First-principles data

| Crystal | Space group | Theory | Elastic constant C$_{44}$ [GPa] | Polycrystalline Poisson's ratio ν (Hill average) | Polycrystalline longitudinal sound velocity [km s⁻¹] | S-wave velocity of the polycrystalline material [km s⁻¹] | Elastic-constant Debye temperature T$_{D}$ [K] |
|---|---|---|---|---|---|---|---|
| MgCdGe2P4 | I-4 | PET-OMAD-S (machine-learned potential) | 41.17 | 0.305 | 5.399 | 2.862 | 339.8 |
| TiCuAl$_{2}$ | No. 123 | PET-OMat-S (machine-learned potential) | 89.66 | 0.243 | 6.676 | 3.889 | 524.3 |
| AuCuIn$_{2}$Te$_{4}$ | No. 82 | BEEF-vdW | 20.98 | 0.324 | 3.075 | 1.568 | 161.9 |
| RuIr$_{4}$ | No. 166 | SevenNet-l3i5 (machine-learned potential) | 107.4 | 0.344 | 5.064 | 2.471 | 339.7 |